DFT results

crystal	symmetry	case	method	remark	result
cubic Lu₂IrNi	Fm3̄m, No. 225	same cell size and shape as Dy₂IrNi	PBE	-	density of states within about 0.2 eV of the Fermi level 0.508 states/eV per atom; mean Fermi velocity 6.242 10⁵ m/s; largest spin moment on one atom 0.000 μB
trigonal GeSi₃C₃Sn	P3m1, No. 156	uniaxially strained by -1.6% along [112̄0]	revTPSS	-	density of states within about 0.2 eV of the Fermi level 0.137 states/eV per atom
LaInSb	I41md	at 1.5 GPa	r2SCAN	-	density of states within about 0.2 eV of the Fermi level 0.354 states/eV per atom
trigonal Li₃Au₅	P3m1, No. 156	-	rSCAN	-	density of states within about 0.2 eV of the Fermi level 0.308 states/eV per atom
tetragonal PbC₃	P4̄m2, No. 115	same cell size and shape as GeC₃	SCAN	-	density of states within about 0.2 eV of the Fermi level 0.027 states/eV per atom
orthorhombic TaTiO₄	Cmmm, No. 65	biaxial ε_∥ = -1.5%, (100) plane	PBE	-	density of states within about 0.2 eV of the Fermi level 0.507 states/eV per atom; spin polarisation near the Fermi level 50.45 %; largest spin moment on one atom 0.459 μB; energy relative to the unstrained cell 8.769 meV/atom; mean in-plane stress, positive in tension -8.058 GPa
Ba2FeTaO6	P4/mmm	+2.4% uniaxial strain along [100], other dimensions held	PBE	not the ground state	density of states within about 0.2 eV of the Fermi level 0.231 states/eV per atom; spin polarisation near the Fermi level -60.14 %; largest spin moment on one atom 3.615 μB; energy relative to the unstrained cell 6.263 meV/atom; uniaxial stress, positive in tension 6.212 GPa
trigonal TaSiC₂	P3m1, No. 156	-	PW91	-	density of states within about 0.2 eV of the Fermi level 0.500 states/eV per atom; mean Fermi velocity 3.222 10⁵ m/s
TiNiSi2	P4/mmm	+1% biaxial strain in the (001) plane	PBEsol	-	density of states within about 0.2 eV of the Fermi level 0.465 states/eV per atom; mean Fermi velocity 4.374 10⁵ m/s; energy relative to the unstrained cell 1.732 meV/atom; mean in-plane stress, positive in tension 2.779 GPa
monoclinic MoPtS₄	C2/m, No. 12	-	LDA	-	density of states within about 0.2 eV of the Fermi level 0.511 states/eV per atom
monoclinic Y₄BiAsO₄	C2/m, No. 12	-	PBEsol	-	density of states within about 0.2 eV of the Fermi level 0.133 states/eV per atom
orthorhombic ordered PtGe₀.₅Si₀.₅	Pmma, No. 51	-	PBE	-	density of states within about 0.2 eV of the Fermi level 0.185 states/eV per atom